DFT results

We ran r2SCAN on FeNbCuSiB metallic glass (atomic ratio Fe:Nb:Cu:Si:B = 79:2:1:4:14) (remark: a learned potential made the glass; this method failed its lab check) and found that its κL(300 K) is 0.95 W/m·K.
When amorphous Ni82P11Zr7 is calculated with r2SCAN (remark: a learned potential made the glass; this method failed its lab check), the κL(300 K) is 0.89 W/m·K.
We ran r2SCAN on FeCoNiZr metallic glass (atomic ratio Fe:Co:Ni:Zr = 30:28:22:20) (remark: a learned potential made the glass; this method failed its lab check) and found that its κL(300 K) is 0.79 W/m·K.
When FeTaCuP metallic glass (atomic ratio Fe:Ta:Cu:P = 68:16:7:9) is calculated with r2SCAN (remark: a learned potential made the glass; some cells are partly ordered; this method failed its lab check), the κL(300 K) is 0.64 W/m·K.
We ran r2SCAN on FeP metallic glass (atomic ratio Fe:P = 86:14) (remark: a learned potential made the glass; some cells are partly ordered; this method failed its lab check) and found that its κL(300 K) is 0.92 W/m·K.
We ran r2SCAN on CoFeSiB metallic glass (atomic ratio Co:Fe:Si:B = 35:27:14:24) (remark: a learned potential made the glass; this method failed its lab check) and found that its κL(300 K) is 0.84 W/m·K.
When amorphous Co84Hf16 is calculated with r2SCAN (remark: a learned potential made the glass; some cells are partly ordered; this method failed its lab check), the κL(300 K) is 0.65 W/m·K.
We ran r2SCAN on amorphous Co57P16Nb15B12 (remark: a learned potential made the glass; this method failed its lab check) and found that its κL(300 K) is 0.73 W/m·K.
We ran r2SCAN on FeCoBP metallic glass (atomic ratio Fe:Co:B:P = 60:8:20:12) (remark: a learned potential made the glass; this method failed its lab check) and found that its κL(300 K) is 0.82 W/m·K.
We ran r2SCAN on amorphous Fe41Ni30B22Zr7 (remark: a learned potential made the glass; this method failed its lab check) and found that its κL(300 K) is 0.80 W/m·K.
When FeSiB metallic glass (atomic ratio Fe:Si:B = 68:18:14) is calculated with r2SCAN (remark: a learned potential made the glass; this method failed its lab check), the κL(300 K) is 0.86 W/m·K.
When FeHfB metallic glass (atomic ratio Fe:Hf:B = 85.4:1.4:13.2) is calculated with r2SCAN (remark: a learned potential made the glass; this method failed its lab check), the κL(300 K) is 0.92 W/m·K.
We ran r2SCAN on WMoFeSi metallic glass (atomic ratio W:Mo:Fe:Si = 37:26:20:17) (remark: a learned potential made the glass; some cells are partly ordered; this method failed its lab check) and found that its κL(300 K) is 0.54 W/m·K.
We ran r2SCAN on FeNbB metallic glass (atomic ratio Fe:Nb:B = 69:18:13) (remark: a learned potential made the glass; this method failed its lab check) and found that its κL(300 K) is 0.81 W/m·K.
When FeCoB metallic glass (atomic ratio Fe:Co:B = 62:19:19) is calculated with r2SCAN (remark: a learned potential made the glass; this method failed its lab check), the κL(300 K) is 0.93 W/m·K.